DFT results

Within r2SCAN+rVV10, K2MgHfTe4 (P2/m) is found to have an electron density-of-states effective mass of 1.6 m_e, a Nc at 300 K of 4.9e+19 cm⁻³, a spacing of the two lowest CBs of 0.94 eV, a hole effective mass of 0.55 m_e, a hole DOS effective mass of 1.3 m_e and an effective DOS Nv (T = 300 K) of 3.6e+19 cm⁻³.
Within r2SCAN+U, Sr2InUO6 (P21/c) is found to have an electron density-of-states effective mass of 3.2 m_e, a Nc at 300 K of 1.4e+20 cm⁻³, an E(next same-spin CB) − E(lowest CB) of 0.07 eV, a hole DOS effective mass of 36 m_e, an effective DOS Nv (T = 300 K) of 5.4e+21 cm⁻³ and an E(VB) − E(VB−1) in the spin channel of the valence-band maximum of 1.13 eV.
Within r2SCAN+rVV10, CdGeSe4Tl2 (I-42m) is found to have an electron density-of-states effective mass of 0.55 m_e, a Nc at 300 K of 1e+19 cm⁻³, a spacing of the two lowest CBs of 0.86 eV, a hole effective mass of 0.58 m_e, a hole DOS effective mass of 0.80 m_e and an effective DOS Nv (T = 300 K) of 1.8e+19 cm⁻³.
Within r2SCAN+rVV10, cadmium tetraiodomercurate (P-4m2) is found to have an electron density-of-states effective mass of 0.27 m_e, a Nc at 300 K of 3.6e+18 cm⁻³, a spacing of the two lowest CBs of 1.30 eV, a hole effective mass of 1.2 m_e, a hole DOS effective mass of 2.5 m_e and an effective DOS Nv (T = 300 K) of 9.7e+19 cm⁻³.
osmium oxide pentafluoride (Pna21) was studied in r2SCAN+rVV10, where its electron density-of-states effective mass equals 11 m_e, its Nc at 300 K equals 9.1e+20 cm⁻³, its E(next same-spin CB) − E(lowest CB) equals 0.00 eV, its energy distance to the bottom of the conduction band of opposite spin equals 0.05 eV, its hole effective mass equals 40 m_e and its hole DOS effective mass equals 16 m_e.
AgBiSe3Sn (P21/m) was studied in r2SCAN+rVV10, where its electron density-of-states effective mass equals 0.95 m_e, its Nc at 300 K equals 2.3e+19 cm⁻³, its spacing of the two lowest CBs equals 0.11 eV, its hole effective mass equals 0.46 m_e, its hole DOS effective mass equals 2.0 m_e and its effective DOS Nv (T = 300 K) equals 6.9e+19 cm⁻³.
Within r2SCAN meta-GGA, YTiO3F (C2/m) is found to have an electron density-of-states effective mass of 9.4 m_e, a Nc at 300 K of 7.2e+20 cm⁻³, a spacing of the two lowest CBs of 0.21 eV, a hole effective mass of 3.9 m_e, a hole DOS effective mass of 12 m_e and an effective DOS Nv (T = 300 K) of 1.1e+21 cm⁻³.
Within r2SCAN+rVV10, Ca4Cl12Na3Rb (Im-3) is found to have an electron density-of-states effective mass of 0.43 m_e, a Nc at 300 K of 7.1e+18 cm⁻³, a spacing of the two lowest CBs of 0.57 eV, a hole effective mass of 5.7 m_e, a hole DOS effective mass of 11 m_e and an effective DOS Nv (T = 300 K) of 9e+20 cm⁻³.
Within r2SCAN meta-GGA, CuF2Na (R-3m) is found to have an electron density-of-states effective mass of 1.3 m_e, a Nc at 300 K of 3.9e+19 cm⁻³, a spacing of the two lowest CBs of 4.30 eV, a hole effective mass of 3.8 m_e, a hole DOS effective mass of 20 m_e and an effective DOS Nv (T = 300 K) of 2.2e+21 cm⁻³.
Within r2SCAN meta-GGA, Au3Cs2Rb (P4/mmm) is found to have an electron density-of-states effective mass of 0.52 m_e, a Nc at 300 K of 9.4e+18 cm⁻³, a spacing of the two lowest CBs of 1.05 eV, a hole effective mass of 0.22 m_e, a hole DOS effective mass of 0.21 m_e and an effective DOS Nv (T = 300 K) of 2.4e+18 cm⁻³.
Within r2SCAN+rVV10, C7H4ClFO (P21/c) is found to have an electron density-of-states effective mass of 12 m_e, a Nc at 300 K of 9.9e+20 cm⁻³, a spacing of the two lowest CBs of 0.00 eV, a hole effective mass of 3.7 m_e, a hole DOS effective mass of 5.1 m_e and an effective DOS Nv (T = 300 K) of 2.9e+20 cm⁻³.
Within r2SCAN meta-GGA, tetragonal PWO is found to have an electron density-of-states effective mass of 4.5 m_e, a Nc at 300 K of 2.4e+20 cm⁻³, a spacing of the two lowest CBs of 0.38 eV, a hole effective mass of 1.7 m_e, a hole DOS effective mass of 4.9 m_e and an effective DOS Nv (T = 300 K) of 2.7e+20 cm⁻³.
K3ScNp2Te6 (C2/m) was studied in r2SCAN+rVV10, where its electron density-of-states effective mass equals 1.7 m_e, its Nc at 300 K equals 5.7e+19 cm⁻³, its E(next same-spin CB) − E(lowest CB) equals 0.05 eV, its hole effective mass equals 1.9 m_e, its hole DOS effective mass equals 1.7 m_e and its effective DOS Nv (T = 300 K) equals 5.3e+19 cm⁻³.
Within r2SCAN+rVV10, BiSeTe (C2/m) is found to have an electron density-of-states effective mass of 1.2 m_e, a Nc at 300 K of 3.4e+19 cm⁻³, a spacing of the two lowest CBs of 0.45 eV, a hole effective mass of 0.18 m_e, a hole DOS effective mass of 0.47 m_e and an effective DOS Nv (T = 300 K) of 8e+18 cm⁻³.
Within r2SCAN+U+rVV10, Br6LiMn2Na (R3) is found to have an electron density-of-states effective mass of 2.9 m_e, a Nc at 300 K of 1.3e+20 cm⁻³, an E(next same-spin CB) − E(lowest CB) of 0.28 eV, an energy distance to the bottom of the conduction band of opposite spin of 0.02 eV, a hole effective mass of 3.5 m_e and a hole DOS effective mass of 7.1 m_e.
Within r2SCAN meta-GGA, CuLi2O12P4 (P-1) is found to have an electron density-of-states effective mass of 15 m_e, a Nc at 300 K of 1.4e+21 cm⁻³, an E(next same-spin CB) − E(lowest CB) of 3.45 eV, an energy distance to the bottom of the conduction band of opposite spin of 3.43 eV, a hole effective mass of 4.3 m_e and a hole DOS effective mass of 5.2 m_e.
Within r2SCAN+rVV10, Bi3ClS2Se2 (C2/m) is found to have an electron density-of-states effective mass of 0.19 m_e, a Nc at 300 K of 2.1e+18 cm⁻³, a spacing of the two lowest CBs of 0.81 eV, a hole effective mass of 0.33 m_e, a hole DOS effective mass of 0.91 m_e and an effective DOS Nv (T = 300 K) of 2.2e+19 cm⁻³.
CaCrF6K (P-31c) was studied in r2SCAN+U, where its electron density-of-states effective mass equals 22 m_e, its Nc at 300 K equals 2.6e+21 cm⁻³, its E(next same-spin CB) − E(lowest CB) equals 0.00 eV, its energy distance to the bottom of the conduction band of opposite spin equals 0.83 eV, its hole DOS effective mass equals 38 m_e and its effective DOS Nv (T = 300 K) equals 5.9e+21 cm⁻³.
Br2CeCl4K2 (C2/m) was studied in r2SCAN+rVV10, where its electron density-of-states effective mass equals 41 m_e, its Nc at 300 K equals 6.6e+21 cm⁻³, its spacing of the two lowest CBs equals 0.17 eV, its hole effective mass equals 5.5 m_e, its hole DOS effective mass equals 15 m_e and its effective DOS Nv (T = 300 K) equals 1.4e+21 cm⁻³.
C15H14ClN5O4 (C2/c) was studied in r2SCAN+rVV10, where its electron density-of-states effective mass equals 6.7 m_e, its Nc at 300 K equals 4.3e+20 cm⁻³, its spacing of the two lowest CBs equals 0.10 eV, its hole effective mass equals 23 m_e, its hole DOS effective mass equals 14 m_e and its effective DOS Nv (T = 300 K) equals 1.3e+21 cm⁻³.
Within r2SCAN+U, In3O6V (R-3) is found to have an electron density-of-states effective mass of 0.18 m_e, a Nc at 300 K of 1.9e+18 cm⁻³, an E(next same-spin CB) − E(lowest CB) of 1.10 eV, an energy distance to the bottom of the conduction band of opposite spin of 0.10 eV, a hole effective mass of 3.3 m_e and a hole DOS effective mass of 4.0 m_e.
Within r2SCAN+rVV10, C14H10O5 (C2/c) is found to have an electron density-of-states effective mass of 6.8 m_e, a Nc at 300 K of 4.4e+20 cm⁻³, a spacing of the two lowest CBs of 0.00 eV, a hole effective mass of 23 m_e, a hole DOS effective mass of 11 m_e and an effective DOS Nv (T = 300 K) of 8.9e+20 cm⁻³.
Within r2SCAN+rVV10, K3SbSe3 (P213) is found to have an electron density-of-states effective mass of 11 m_e, a Nc at 300 K of 8.6e+20 cm⁻³, a spacing of the two lowest CBs of 0.00 eV, a hole effective mass of 9.6 m_e, a hole DOS effective mass of 15 m_e and an effective DOS Nv (T = 300 K) of 1.5e+21 cm⁻³.
Within r2SCAN+rVV10, C3H10N2O5 (Pna21) is found to have an electron density-of-states effective mass of 4.6 m_e, a Nc at 300 K of 2.5e+20 cm⁻³, a spacing of the two lowest CBs of 0.00 eV, a hole effective mass of 18 m_e, a hole DOS effective mass of 17 m_e and an effective DOS Nv (T = 300 K) of 1.8e+21 cm⁻³.
Al2Li2N8OSr4Ta2 (P21/c) was studied in r2SCAN meta-GGA, where its electron density-of-states effective mass equals 0.49 m_e, its Nc at 300 K equals 8.7e+18 cm⁻³, its spacing of the two lowest CBs equals 0.35 eV, its hole effective mass equals 2.4 m_e, its hole DOS effective mass equals 2.4 m_e and its effective DOS Nv (T = 300 K) equals 9.4e+19 cm⁻³.
Within r2SCAN+U+rVV10, Cl8Mn2NaTl3 (P-3m1) is found to have an electron density-of-states effective mass of 3.2 m_e, a Nc at 300 K of 1.4e+20 cm⁻³, an E(next same-spin CB) − E(lowest CB) of 0.03 eV, a hole effective mass of 3.8 m_e, a hole DOS effective mass of 7.6 m_e and an effective DOS Nv (T = 300 K) of 5.2e+20 cm⁻³.
BaGaON (Pca21) was studied in r2SCAN meta-GGA, where its electron density-of-states effective mass equals 3.2 m_e, its Nc at 300 K equals 1.5e+20 cm⁻³, its spacing of the two lowest CBs equals 0.23 eV, its hole effective mass equals 0.89 m_e, its hole DOS effective mass equals 1.4 m_e and its effective DOS Nv (T = 300 K) equals 4.3e+19 cm⁻³.
Within r2SCAN meta-GGA, PdSn(BO3)2 (P-1) is found to have an electron density-of-states effective mass of 4.2 m_e, a Nc at 300 K of 2.2e+20 cm⁻³, a spacing of the two lowest CBs of 2.30 eV, a hole effective mass of 9.7 m_e, a hole DOS effective mass of 14 m_e and an effective DOS Nv (T = 300 K) of 1.3e+21 cm⁻³.
Cl6Ga2Zn (C2/c) was studied in r2SCAN+rVV10, where its electron density-of-states effective mass equals 1.4 m_e, its Nc at 300 K equals 4e+19 cm⁻³, its spacing of the two lowest CBs equals 0.29 eV, its hole effective mass equals 2.5 m_e, its hole DOS effective mass equals 3.2 m_e and its effective DOS Nv (T = 300 K) equals 1.4e+20 cm⁻³.
Ag2I4Po (I4/m) was studied in r2SCAN+rVV10, where its electron density-of-states effective mass equals 2.7 m_e, its Nc at 300 K equals 1.1e+20 cm⁻³, its spacing of the two lowest CBs equals 0.06 eV, its hole effective mass equals 2.6 m_e, its hole DOS effective mass equals 4.3 m_e and its effective DOS Nv (T = 300 K) equals 2.3e+20 cm⁻³.
CaAgF6 (P-1) was studied in r2SCAN meta-GGA, where its electron density-of-states effective mass equals 13 m_e, its Nc at 300 K equals 1.2e+21 cm⁻³, its E(next same-spin CB) − E(lowest CB) equals 0.00 eV, its hole effective mass equals 1.7 m_e, its hole DOS effective mass equals 6.8 m_e and its effective DOS Nv (T = 300 K) equals 4.5e+20 cm⁻³.
Br6CsIn3K2 (C2/m) was studied in r2SCAN+rVV10, where its electron density-of-states effective mass equals 0.98 m_e, its Nc at 300 K equals 2.4e+19 cm⁻³, its spacing of the two lowest CBs equals 0.67 eV, its hole effective mass equals 1.3 m_e, its hole DOS effective mass equals 2.3 m_e and its effective DOS Nv (T = 300 K) equals 8.8e+19 cm⁻³.